First-principles data

r²SCAN gives YTi2Pt9 (P4/mmm) a states at the Fermi level of 0.32 per eV per atom.